DFT results

| Crystal | Space group | Case | Functional | Remark | Work function [eV] |
|---|---|---|---|---|---|
| GdPd2Si | Pnma, no. 62 | (100)-oriented surface, 11.0 Å film | HSE | - | 4.41 |
| Nb2Rh | I4/mcm | (101) surface, 10.0 Å film | GGA-PBEsol | - | 4.35 |
| MnCo3 | I4/mmm, no. 139 | (100)-oriented surface, 8.6 Å film | GGA-PBEsol | doubtful | 4.71 |
| CuGe2As3 | Imm2 | (010) surface, 17.7 Å film | HSE | doubtful | 4.69 |
| CaIrInGa2Al | Pmma, no. 51 | (001)-oriented surface, 14.2 Å film | optB88-vdW | - | 3.35 |
| TiZrTaSe6 | - | Sn substituting for Ti in a sheet, 1 in 4 | GGA-PBEsol | - | 5.11 |
| Ag4Al3 | Cm | (010) surface, 7.4 Å film | HSE | - | 4.07 |
| BaPd2Sb2 | P4/nmm, no. 129 | (100)-oriented surface, 4.7 Å film | HSE | - | 3.53 |
| Ta3W2Mo2 | P-1, no. 2 | (010)-oriented surface, 11.9 Å film | GGA-PBEsol | - | 4.22 |
| Cr3Rh4 | C2/m, no. 12 | (001)-oriented surface, 11.6 Å film | r²SCAN | - | 4.10 |
| La2SbO2 | I4/mmm | (100) surface, 8.0 Å film | GGA-PBEsol | doubtful | 3.00 |
| Pt2Pd2Ni5 | C2/m, no. 12 | (100)-oriented surface, 5.2 Å film | HSE | doubtful | 4.31 |
| HfPdNiAl | P-6m2 | (11-20) surface, 10.4 Å film | GGA-PBEsol | - | 4.48 |
| IrCo | P-6m2, no. 187 | (11-20)-oriented surface, 5.3 Å film | r2SCAN+rVV10 | - | 5.08 |
| Ta2Al3 | Fdd2 | (100) surface, 6.8 Å film | HSE | - | 4.17 |
| ZrSeTe | P63mc, no. 186 | two-dimensional crystal, 2 layers | rVV10 | - | 5.02 |